[RPBE on rescaled r2SCAN geometries] Rh (rhodium) (space group Fm-3m), unsupported 2.28-nm-thick nanosheet with (100) faces, made, 12 monolayers, 300 K, transport along [011] (remark: not checked against measurements): width-normalized ballistic conductance at ΔE_F = -0.2 eV = 50.8 G₀/nm, width-normalized ballistic conductance at ΔE_F = -0.1 eV = 51.7 G₀/nm, width-normalized ballistic conductance at ΔE_F = +0.1 eV = 52.3 G₀/nm, width-normalized ballistic conductance at ΔE_F = +0.2 eV = 53.1 G₀/nm
[harmonic transition-state theory on r2SCAN+rVV10//rev-vdW-DF2] Zn(C2H5)* + MoOF4* → Zn(C2H5)F* + MoOF3* on Mo(110) (remark: the same calculation in rev-vdW-DF2 missed its lab check on barriers; only an estimate, as no saddle converged): common logarithm of the rate constant of the forward reaction in s⁻¹ per site, at 200 °C and unit coverages = 1.7, common logarithm of the rate constant of the forward reaction in s⁻¹ per site, at 300 °C and unit coverages = 3.8, common logarithm of the rate constant of the forward reaction in s⁻¹ per site, at 400 °C and unit coverages = 5.2, log10 of the reverse rate constant in s⁻¹ at 300 °C, per site at unit coverages = 2.6
[RPBE on r2SCAN geometries] Mo on W's site in amorphous W2C, mean over sites (remark: not checked against measurements; a learned potential made the glass; sites were chosen for an easy hop of the host's atom): binding energy to a neighboring W vacancy (positive = attractive) = 0.01 eV, activation barrier for a jump into an adjacent vacant W site = 0.73 eV, ΔQ relative to W self-diffusion (ΔE_m − E_b, vacancy mechanism, E_b > 0 for attraction) = -0.09 eV
[RPBE on rescaled r2SCAN geometries] Au (gold) (space group Fm-3m), free-standing [100] NW (diameter 0.57 nm), 6 atoms per unit cell, T = 300 K, transport along the wire axis (remark: not checked against measurements; partly reconstructed from the ideal cut): Sharvin conductance = 3.00 G₀, area-normalized ballistic conductance = 0.879 ×10¹⁵ S/m², ballistic conductance per unit area relative to bulk = 1.05, σ/σ_bulk (same constant τ) = 1.07